Simulation summary

| compound | case | method | remark | result |
|---|---|---|---|---|
| SiF3* → SiF2* + F* on the Si/Ti-terminated C54-TiSi2(131) surface (lattice parameters a < b < c) | - | optB88-vdW//rev-vdW-DF2 | not checked against measurements | reaction energy (each species adsorbed separately) -0.46 eV |
| surface dissociation step CH3NH* + * → CH3N* + H* on Al/Ir-terminated IrAl(110) | - | RPBE//rev-vdW-DF2 | not checked against measurements | reaction energy (each species adsorbed separately) -0.17 eV |
| surface reaction BH2_ads → BH_ads + H_ads on single-crystal Mo(111) | - | optB88-vdW//rev-vdW-DF2 | not checked against measurements | reaction energy (each species adsorbed separately) 0.12 eV |
| CH3CH2CH3* → CH3CH2CH2* + H* on the N-terminated ε-TaN(10-11) surface | - | rev-vdW-DF2 | not checked against measurements | reaction energy (each species adsorbed separately) -0.97 eV |
| wurtzite CoO(0001) with 5.7 bridging OH per nm² (a model of cobalt's native oxide) | reaction [C2H3O2]* + MoCl5 → Cl* + [C2H3O2]MoCl4* at a full inhibitor layer of acetic acid (bound by AcOH + OH* → C2H3O2* + H2O; 5.7 per nm²), less one molecule per cell,, 1.40 nm² cell | r2SCAN+rVV10 | not checked against measurements; other bonds change too | reaction energy (from the separated reactants to the adsorbed products) -1.29 eV |
| Ru(0001) (clean surface) | reaction SiMe2(nBu)(NMe2) → SiMe2(nBu)* + NMe2* (SiMe2(nBu)(NMe2) = butyl(dimethylamino)dimethylsilane), A = 1.01 nm² per cell | RPBE//r2SCAN+rVV10 | not checked against measurements | reaction energy (from the separated reactants to the adsorbed products, with the surface annealed) 0.66 eV |
| amorphous SiO2 with 4.1 OH per 100 Å² of surface | reaction O-[C4H12NSi]* + HfCp2Me2 → O-Hf(C5H5)2Me* + [C4H12NSi]Me (HfCp2Me2 = bis(cyclopentadienyl)dimethylhafnium) at a full inhibitor layer of bis(dimethylamino)dimethylsilane (bound by SiMe2(NMe2)2 + H* → SiC4H12N* + C2H7N; 2.1 per nm²), A = 1.45 nm² per cell | ωB97M-V//r2SCAN+rVV10 | not checked against measurements; one patch of a glass that a learned potential made; the slab has a lower form | reaction energy (from the separated reactants to the adsorbed products) -1.11 eV; reaction energy (from the separated reactants to the separated products) -0.44 eV |
| the reaction CH3CCHC(CH2)O* → CH3CCHCCH2* + O* on Al-terminated θ-CuAl2(001) | - | optB88-vdW//rev-vdW-DF2 | not checked against measurements | reaction energy (each species adsorbed separately) -1.38 eV |